1. tetragonal NpIr2Si2 in #129, uniaxial strain ∥ [001]: +2.25%: vdW-DF-cx (remark: not the ground state) total magnetic moment per atom 0.68 μ_B/atom
2. Ir3Co4 in Immm: LDA (VWN) total magnetic moment per atom 0.50 μ_B/atom
3. CrPd3 in I4/mmm, at 5 GPa: TM total magnetic moment per atom 0.70 μ_B/atom
4. hexagonal SrTi2HfO6 in #187, using the SrAl2HfO6 cell parameters: DFT (PBEsol) total magnetic moment per atom 0.18 μ_B/atom
5. ZrV2Se4Te2 in P3m1, spins ferromagnetic: r²SCAN+rVV10 total magnetic moment per atom 0.26 μ_B/atom
6. tetragonal Ba2SrRuS6 in #87, external pressure of 1.5 GPa: HSE06 hybrid DFT total magnetic moment per atom 0.00 μ_B/atom
7. cubic CrPd12 in #204: PBEsol+SOC (remark: not the ground state) total magnetic moment per atom 0.06 μ_B/atom
8. cubic Gd3Ni6Ge2 in #229: PBE+U total magnetic moment per atom 1.94 μ_B/atom
9. fcc Ni, biaxial ε∥ = +1.5%, (110) plane: LDA (VWN) total magnetic moment per atom 0.59 μ_B/atom [expt.: unstrained Ni (fcc, Fm-3m): saturation moment per atom = 0.6 μB]
10. rutile VO2 in #136, udud magnetic order: PBEsol+SOC total magnetic moment per atom 0.00 μ_B/atom
11. H2Mn2O3 in P-3m1, on the lattice of H2Zn2O3: DFT-LDA total magnetic moment per atom 1.32 μ_B/atom
12. Ti6Co5Ir in Immm: r2SCAN meta-GGA total magnetic moment per atom 0.45 μ_B/atom
13. tetragonal LuMn2Al5 in #139: r2SCAN meta-GGA total magnetic moment per atom 0.00 μ_B/atom
14. monoclinic MoCrSb4 in #8, biaxial ε∥ = +2.4%, (001) plane: HSE06 hybrid DFT total magnetic moment per atom 0.00 μ_B/atom
15. tetragonal Ti3WRu3Co in #99: DFT-LDA total magnetic moment per atom 0.05 μ_B/atom
16. cubic CaMoF6 in #225: SCAN total magnetic moment per atom 0.25 μ_B/atom